Calculated properties

formula & symmetry & system & functional & remark & result \\
\hline
a-HfO$_2$/a-SiO$_2$ between TiN(001) electrodes with 1.7 extra O atoms per nm² & - & N atom (bonded to 6 Ti at 1.91 to 2.47 Å; 2.2 Å from the defect's centre; 1.8 Å into the electrode from the electrode's outer plane against the amorphous HfO2) at interstitial O (3.2 Å into the electrode from the electrode's outer plane against the amorphous HfO2) in a stack & r²SCAN ΔSCF & atoms' shifts narrowly missed their lab check; one small model of the interface & N 1s CLS vs. the same atom with the defect absent -0.72 eV \\
decomposition of adsorbed CHOH to adsorbed CH and adsorbed OH on the Rh(211) surface & - & - & r²SCAN+rVV10//rev-vdW-DF2 & not checked against measurements; the slab's lower magnetic state isn't used & energy change of the surface reaction, each species adsorbed on its own -1.01 eV \\
gas-phase dissociative ionization e⁻ + SnCl2(SMe2) → SnCl2⁺ + Me2S + 2 e⁻ & - & - & PBE0-D3(BJ)//ωB97X-D3(BJ) & not checked against measurements & reaction threshold energy from thermochemistry at 0 K 10.76 eV \\
SiO$_2$(101) (α-cristobalite, single SiOH: 4.9 nm⁻²) & - & C atom (in C7H10HfN; bonded to 3 H and N) of the adsorbed product of the step O-Hf(C5H5)(NMe2)2* → O-Hf(C5H5)(NMeCH2)* + HNMe2 (earlier: HfCp(NMe2)3 binds at O-H and loses NMe2 as HNMe2), surface concentration Γ = 0.61 nm⁻² & HSE06 ΔSCF on r²SCAN+rVV10 geometries & its lab check passed, but had no case like this; the product may have lower forms & E$_B$(C 1s) (adsorbate-free surface E$_{vac}$ = 0, calibrated to one experimental line) 290.43 eV \\
InGaZnO$_4$ (amorphous, low density, 5.24 g/cm³) & - & In atom (bonded to 5 O at 2.06 to 2.15 Å), non-defective cell, melt-quench realization 1 & LAK on r²SCAN geometries & such values missed their lab check, which had only other elements; a learned potential made the glass & QCC C_Q for In-115 216 MHz \\
single gas-phase pair of neutral Cu and La atoms & - & pair energy minus the sum of the isolated-atom energies, lowest state found & scalar-relativistic LDA & not checked against measurements & E$_{int}$ at R = 0.3 Å 9694.1 eV; E$_{int}$ at R = 0.35 Å 6517.1 eV; E$_{int}$ at R = 0.4 Å 4544.3 eV; E$_{int}$ at R = 0.45 Å 3180.2 eV; E$_{int}$ at R = 0.5 Å 2272.4 eV; E$_{int}$ at R = 0.6 Å 1249.3 eV \\
dipolar dissociation (DD) channel e⁻ + CFI$_2$ → F⁻ + [CI$_2$]⁺ + e⁻ (gas phase) & - & - & PBE0-D3(BJ)//ωB97X-D3(BJ) & not checked against measurements & reaction threshold energy from thermochemistry at 0 K 9.22 eV \\
CF$_2$ on AlN(0001) with the top Al atoms 75% NH$_2$- and 25% NH$_3$-covered & - & intact molecule, surface coverage 1.00 nm^-2 & r²SCAN+rVV10 & the slab has an unscreened polarization field; at best metastable, as a reacted form is lower in r2SCAN+rVV10 & Q$_{Bader}$(adsorbate), net -0.13 e; vacuum level shift ΔE$_{vac}$ due to adsorption 0.30 eV \\
Pd3In & Pm-3m & - & DFT (r2SCAN) & - & cell length a 3.9995 Å \\
gas-phase dissociative electron attachment e⁻ + TiCp(NH2)2 → Ti(NH2)2⁻ + Cp & - & - & PBE0-D3(BJ)//ωB97X-D3(BJ) & not checked against measurements & reaction threshold energy from thermochemistry at 0 K 3.82 eV \\
luberoite (Pt$_5$Se$_4$) & - & r2SCAN-optimized geometry with lattice parameters b < a < c & hybrid DFT (HSE06) & - & resistivity-mean free path product ρλ in the constant-λ approximation (from the orientationally averaged conductivity) 24.5 ×10⁻¹⁶ Ω m² \\
an adlayer of Me-amd on Ru(10-15) & - & 1.69 nm² cell, Me-amd: N,N'-dimethylacetamidinate & r²SCAN+rVV10//rev-vdW-DF2 & not checked against measurements & ΔE$_f$ per adsorbate at θ = 4.1 nm⁻² (ref. CH$_4$(g), NH$_3$(g), H$_2$(g)) 3.37 eV \\
cubic gallium phosphide GaP & F$\bar{4}$3m & under [111] uniaxial tensile stress & DFT (r2SCAN) & - & strain energy at 15% tensile strain 189.5 meV atom⁻¹; strain energy at 17.5% tensile strain 239.3 meV atom⁻¹ \\
amorphous mixed oxide of indium, gallium and zinc in the atomic proportions 1:3:2 & - & Ga atom (bonded to 4 O; 3.57 Å from the defect) at interstitial H (charge -1; as H on metal; nearest metals Zn at 1.7 Å, Zn at 1.7 Å, Ga at 2.8 Å, Ga at 3.0 Å and Ga at 3.4 Å) & DFT (r2SCAN) & not checked against measurements; a learned potential made the glass; usually not the lowest form at this charge; without the cell's charged background, about 0.2 eV higher per unit of positive charge; with the core hole its sign may differ & initial-state ΔBE(Ga 1s) vs. the Ga mean in the defect-free film 0.15 eV; initial-state Ga 1s core-level binding energy shift relative to the same atom in the defect-free structure 0.07 eV \\
gaseous i-C3F7CN & - & name: heptafluoroisobutyronitrile & ωB97M-V without VV10//ωB97X-D3(BJ) & - & permanent dipole moment (PDM) 1.60 D; static isotropic electronic polarizability α$_{iso}$ 8.69 Å^3 \\
Si0.5Ge0.5(100)-(2×1), with one H on each dimer atom & - & etch step (*GeH)(*Si)2Si(OH) + H2O(g) → (*Si)2Si(OH)2 + *GeH2 (H2O breaking the Si-Ge dimer bond), at the Si that starts bonded to O at 1.66, Si at 2.35, Si at 2.36 and Ge at 2.47 Å, whose 2.47 Å bond breaks, 1.22 nm² cell & transition-state theory on rev-vdW-DF2//r²SCAN+rVV10 & r2SCAN+rVV10 missed its lab check on barriers; one random arrangement of the alloy & log₁₀ of the barrier-crossing rate (s⁻¹ per free site) from the gas phase at 25 °C and 1 Torr -9.8; log₁₀ of the barrier-crossing rate (s⁻¹ per free site) from the gas phase at 250 °C and 1 Torr -4.7; log₁₀ of the barrier-crossing rate (s⁻¹ per free site) from the gas phase at 600 °C and 1 Torr -1.9; log10(k/s⁻¹) for barrier crossing from the adsorbed state at 25 °C -6.1; log10(k/s⁻¹) for barrier crossing from the adsorbed state at 250 °C 1.4; log10(k/s⁻¹) for barrier crossing from the adsorbed state at 600 °C 5.4 \\
Ga-Zn-O in the amorphous phase (Ga:Zn at. ratio 2:1) & - & O atom (bonded to 1 Ga and 2 Zn; to 2 Ga and 2 Zn without the defect; 3.99 Å from the defect) at interstitial H (charge -1; as a hydroxyl; nearest metals Ga at 2.5 Å, Ga at 2.5 Å, Zn at 2.9 Å, Ga at 3.0 Å and Ga at 3.2 Å) & HSE06 on r²SCAN geometries & such values missed their lab check; a learned potential made the glass; metals trap two of the electrons, and in HSE06 such forms are almost never as stable as charge +1; includes a lasting rearrangement of the glass & ¹⁷O C_Q 2.12 MHz \\
single gas-phase pair of neutral Cd and I atoms & - & collision treated classically, repulsive wall only, lowest state found, as a function of relative translational energy & scalar-relativistic r²SCAN & not checked against measurements & MTCS at 100 eV 5.54 Å²; MTCS at 300 eV 3.62 Å²; MTCS at 1000 eV 2.06 Å²; MTCS at 3000 eV 1.11 Å² \\
a-Al$_2$O$_3$ (7.2 F/nm²) & - & Cl atom (bonded to Al; one of 2 alike) of intact adsorbed AlCl3, surface concentration Γ = 0.90 nm⁻² & r²SCAN ΔSCF on r²SCAN+rVV10 geometries & its lab check passed, but had no case like this; one small patch, and a learned potential made the glass; the surface is metastable, as it has a lower form; a bond of the surface opens & E$_B$(Cl 2p3/2) (adsorbate-free surface E$_{vac}$ = 0, calibrated to one experimental line) 205.13 eV \\
decomposition of adsorbed CHCHO to adsorbed HCO and adsorbed CH on the Mo(110) surface & - & - & rev-vdW-DF2 & - & C–C separation in the transition state of the bond undergoing scission 1.96 Å; magnitude of the TS imaginary frequency with the slab atoms held fixed 369 cm-1; Q$_{ads}$^TS (Bader, net) -1.61 e; zero-point energy correction to the forward activation energy -0.09 eV \\
β-Si$_3$N$_4$ & - & H at an interstitial site adjacent to an Al substitutional on Si (H$_\text{i}$–Al$_\text{Si}$), charge 0, atom: N with 2 Si at 1.69 Å and 1 Al at 1.80 Å, 1.8 Å from the defect & r²SCAN ΔSCF & such values missed their lab check & N 1s binding energy shift with respect to the corresponding site in the pristine bulk -0.80 eV; N 1s BE shift referenced to the mean over N sites in the pristine host -0.70 eV; N 1s initial-state CLS vs. the equivalent site in defect-free bulk -0.85 eV; final-state contribution to the N 1s core-level shift relative to the same site in the perfect crystal 0.05 eV \\
gas-phase abstraction Ir(MeCp)(chd) + OH → Ir(cyclo[C(CH2)CHCHCHCH])(chd) + H2O & - & chd: 1,3-cyclohexadiene & transition-state theory with Eckart tunneling on PW6B95-D3(BJ)//ωB97X-D3(BJ) & not checked against measurements & log10(k$_∞$/cm³ molecule⁻¹ s⁻¹) at 100 °C -10.9; log10(k$_∞$/cm³ molecule⁻¹ s⁻¹) at 200 °C -11.3; log10(k$_∞$/cm³ molecule⁻¹ s⁻¹) at 300 °C -11.6; log10(k$_∞$/cm³ molecule⁻¹ s⁻¹) at 400 °C -11.8 \\
gas-phase protolysis Al(N(CH3)2)3 + HCOOH → Al(N(CH3)2)2(HCOO) + HN(CH3)2 & - & - & ωB97X-D3(BJ) & - & ΔS$_r$(T = 298 K, P = 1 bar) 6.5 J/(mol K); change in zero-point energy on reaction 2.6 kJ mol⁻¹ \\
gas-phase reaction Ru(chd)(CO)2 + Si(OH)3(Si(OH)3) → Ru(Si(OH)3)2(chd)(CO)2 & - & second reactant: a molecular model of an oxygen vacancy, which is an Si-Si bond; surface modeled: silica; chd: 1,3-cyclohexadiene & PW6B95-D3(BJ)//ωB97X-D3(BJ) & not checked against measurements & singlet TS enthalpy relative to isolated reactants (T = 298 K) -24.3 kJ mol⁻¹ \\
bilayer-stepped 4H-SiC(0001):H surface & - & reaction SiH2Cl2(g) + H* → SiH2Cl* + HCl(g) (exchange with a surface group; the two bonds swap partners) at a surface C atom at a step's edge, 2.62 nm² supercell & HSE06-D3(BJ)//r²SCAN+rVV10 & not checked against measurements & E$_a$ from the adsorbed state 3.36 eV; E$_{TS}$ relative to separated reactants 2.91 eV; reverse activation barrier measured from the adsorbed final state 2.19 eV; maximum uphill energy along the full pathway through desorption, from any state to any later one 3.36 eV \\
NF$_3$/Si(111):H, with each top-layer Si bonded to a single H & - & intact molecule, surface coverage 0.87 nm^-2 & r²SCAN+rVV10 & at best metastable, as a reacted form is lower in r2SCAN+rVV10 & shortest nonbonded distance from N of the adsorbed species to H of the substrate surface 2.74 Å; largest adsorption-induced change in F-N bond length 0.001 Å \\
(100)-oriented Si substrate (2×1, every dimer atom bonded to one Cl) relative to an amorphous SiO$_2$ substrate (4.1 OH/nm²) & - & initial uptake of GeH4 with no inhibitor, under 10 Pa of precursor & transition-state theory on rev-vdW-DF2//r²SCAN+rVV10 (no better than guessing on published processes) & this method missed its lab check on sticking probabilities; first steps on ideal surfaces, not a film's selectivity; one patch of a glass that a learned potential made; the limits are for a further step that takes 1 s or no time; the reference surface relaxed to a lower form; the slab has a lower form; this approach missed its lab check on selectivity; uptake on Cl-terminated Si is rough & log10 relative uptake rate (Cl-terminated Si vs. SiO$_2$, 400 °C, lower limit) -6.4; log10 relative uptake rate (Cl-terminated Si vs. SiO$_2$, 500 °C, lower limit) -7.2; log10 relative uptake rate (Cl-terminated Si vs. SiO$_2$, 600 °C, lower limit) -7.8; upper limit of log10 selectivity (ratio of uptake rates) for Cl-terminated Si over SiO$_2$ at 400 °C -0.4; upper limit of log10 selectivity (ratio of uptake rates) for Cl-terminated Si over SiO$_2$ at 500 °C -0.2; upper limit of log10 selectivity (ratio of uptake rates) for Cl-terminated Si over SiO$_2$ at 600 °C -0.1 \\
atomic F adsorbed on Ru/Si-terminated CsCl-type RuSi(110) & - & - & r²SCAN+rVV10//rev-vdW-DF2 & the same calculation in rev-vdW-DF2 missed its lab check & adsorption energy, with more negative values meaning stronger binding -4.51 eV; E$_f$ (vs. HF(g), H$_2$(g)) -0.84 eV \\
aqueous cleavage of the Si-Si bond of SiH(OSiH3)(SiH3)-SiH3 (a cluster model of silicon's native oxide) by HF & - & with 3 extra explicit water molecules and 1 M etchant, via an associative route & PBE0-D3(BJ)/SMD//B3LYP-D4 & this method missed its lab check; the change with temperature is unreliable & log10 k (Eyring, per bond, k in s⁻¹, 80 °C, 1 M etchant) -1.9 \\
single gas-phase pair of neutral Cl and Ag atoms & - & lowest-energy spin-unrestricted solution found & scalar-relativistic r²SCAN & - & N$_α$ − N$_β$ at R = 1.2 Å 0.00; N$_α$ − N$_β$ at R = 1.3 Å 0.00; N$_α$ − N$_β$ at R = 1.4 Å 0.00; N$_α$ − N$_β$ at R = 1.5 Å 0.00; N$_α$ − N$_β$ at R = 1.6 Å 0.00; N$_α$ − N$_β$ at R = 1.8 Å 0.00 \\
YRu2Si2 & I4/mmm & - & RPBE & not checked against measurements & areal ballistic conductance for transport normal to the (001) plane 0.668 ×10¹⁵ S/m²; areal ballistic conductance for transport normal to the (100) plane 0.505 ×10¹⁵ S/m²; areal ballistic conductance for transport normal to the (110) plane 0.482 ×10¹⁵ S/m²; areal ballistic conductance for transport normal to the (101) plane 0.537 ×10¹⁵ S/m²; areal ballistic conductance for transport normal to the (111) plane 0.487 ×10¹⁵ S/m²; mean ballistic G/A, averaged over all planes 0.557 ×10¹⁵ S/m² \\
Cu monomer at a B step, the kind with triangular microfacets, on Cu(111) & - & - & transition-state theory on PBEsol with r²SCAN+rVV10's prefactor & the same calculation in r2SCAN+rVV10 missed its lab check on barriers & hopping rate per path for step descent at 25 °C 1600 s⁻¹; hopping rate per path for step descent at 100 °C 110000 s⁻¹; hopping rate per path for step descent at 250 °C 1.3e+07 s⁻¹; hopping rate per path for step descent at 400 °C 1.9e+08 s⁻¹ \\